clean Si(001)-2×1, reaction SiHCl3(g) → SiCl3* + H* (dissociative adsorption) at the two atoms of one dimer (bare Ge and bare Ge), 2.36 nm² cell
functional: transition-state theory on r²SCAN+rVV10
remark: this method missed its lab check on barriers
log10 of the number of barrier crossings per second per free site from the gas at 1 Torr, 400 °C: -0.2
log10 of the number of barrier crossings per second per free site from the gas at 1 Torr, 600 °C: 0.2
log10 of the number of barrier crossings per second per free site from the gas at 1 Torr, 800 °C: 0.4
log10 of the number of barrier crossings per second per free site from the gas at 1 Torr, 1000 °C: 0.7
log10 of the rate constant in s⁻¹ from the adsorbed state at 400 °C: 7.7
log10 of the rate constant in s⁻¹ from the adsorbed state at 600 °C: 8.6